Simulation summary

Task: estimate the r2SCAN result for LiV2N3 (001) in Cmcm, No. 63.
Answer: surface energy 0.62 J/m²

Task: estimate the r2SCAN result for GaRuO4 in P2_1/c, No. 14.
Answer: volume 10.3 Å³ per atom

Task: estimate the r2SCAN result for HgNb2O6 (10-1) in C2/m, No. 12.
Answer: surface energy 0.59 J/m²

Task: estimate the r²SCAN+rVV10 result for AlSb2S4Br in C2/m.
Answer: formation energy -0.67 eV per atom

Task: estimate the r2SCAN result for Co2Sc2O3S2 (011) in Imm2, No. 44 (remark: perhaps lowered by a distortion).
Answer: surface energy 0.75 J/m²

Task: estimate the r2SCAN result for NbFe6Ge6 (0001) in P6/mmm, No. 191.
Answer: work function 5.10 eV

Task: estimate the r2SCAN result for Th4Pd15Cd in P4/mmm, No. 123.
Answer: magnetic moment 0.00 μB per atom

Task: estimate the r²SCAN+rVV10 result for Rb2GeBr6 in Fm-3m, No. 225.
Answer: density 4.29 g/cm³ and cohesive energy 2.88 eV/atom

Task: estimate the the RPA on the volume (on r²SCAN's orbitals) result for ThFeAl in Imma, No. 74.
Answer: volume by the RPA 19.72 Å³ per atom

Q: What does r2SCAN give for ZnIn2SnP4 (211) in I-4, No. 82?
A: The surface energy is 0.88 J/m².

Q: What does r2SCAN give for NdFe2Al in Pmma (remark: 4f moments left out)?
A: The lead of parallel spins with both orders on one structure is 1.6 meV per magnetic atom, the change of the lead of parallel spins for each 1% more volume is -0.03 meV per magnetic atom, the size of the moments with parallel spins over that in the opposed order is 1.00 and the excess volume of parallel spins over the opposed order is -0.02 %.

Q: What does r2SCAN give for CuHg2AlS4 in I-42m, No. 121 (remark: the crystal is unstable)?
A: The energy to give off solid S is 0.35 eV per S atom.

Task: estimate the r²SCAN, at 300 K with vibrations result for FeCo4 in I4/m, No. 87.
Answer: volume at 300 K with vibrations by r2SCAN 11.24 Å³ per atom

Task: estimate the r2SCAN result for ordered In0.125Ga0.875As in F-43m, No. 216.
Answer: density 5.32 g/cm³, energy above competing phases 14 meV/atom and cohesive energy 3.26 eV/atom

Task: estimate the r²SCAN+U result for Cu3SiO4 in I-42m, No. 121.
Answer: density 5.30 g/cm³ and energy above competing phases 104 meV/atom

Task: estimate the r²SCAN+U result for FeZrNbO6 (110) in P4_2nm, No. 102.
Answer: ionization energy 7.25 eV